Computed values

FeCo2Ga3 [P4/mmm, tetragonal] by r2SCAN (remark: doubtful: it relaxed to a cell whose proportions differ from the given one's by over 8%) -> stiffness matrix element C13 106.2 GPa, stiffness matrix element C33 172.1 GPa, stiffness matrix element C44 105.3 GPa, largest local spin magnetic moment μ_spin 2.590 μB, Poisson's ratio (Voigt–Reuss–Hill average) 0.278, longitudinal wave speed cL in a polycrystal 4.925 km s⁻¹
PtS2 [P6_3mc, hexagonal] by rev-vdW-DF2 -> stiffness matrix element C13 23.14 GPa, stiffness matrix element C33 35.70 GPa, stiffness matrix element C44 15.74 GPa, Poisson's ratio (Voigt–Reuss–Hill average) 0.256